Computed values

Within GGA-PBE, substitutional P on the Se site in palladium selenide PdSe2 [Pa-3] (1 in 16) is found to have a DOS near E_F (about ±0.4 eV) of 0.571 states/eV per atom. SnC3Si8 [Cm] was studied in GGA-PBE, where its DOS near E_F (about ±0.4 eV) equals 0.151 states/eV per atom and its highest Γ-point phonon frequency of the simulation cell equals 996.2 cm-1. Within GGA-PBE, a neutral interstitial C atom in palladium nickel silicide PdNiSi4 [R-3m] (24-atom cell) is found to have a DOS near E_F (about ±0.4 eV) of 0.291 states/eV per atom. Ga substituting for Sn in SnSi3 [P21/m] (1 in 8) was studied in GGA-PBEsol, where its DOS near E_F (about ±0.4 eV) equals 0.153 states/eV per atom. Substitutional In on the Pt site in platinum telluride PtTe [R-3m] (1 in 14) was studied in GGA-PBEsol, where its DOS near E_F (about ±0.4 eV) equals 0.459 states/eV per atom. A neutral Ti-on-Nb antisite defect in Ti-Nb-Co compound TiNbCo4 [F-43m] (24-atom cell) was studied in GGA-PBEsol, where its DOS near E_F (about ±0.4 eV) equals 1.403 states/eV per atom. SnSiGe2 [R3m] was studied in LDA, where its DOS near E_F (about ±0.4 eV) equals 0.069 states/eV per atom. rock-salt SnSb was studied in GGA-PBEsol, where its DOS near E_F (about ±0.4 eV) equals 0.469 states/eV per atom.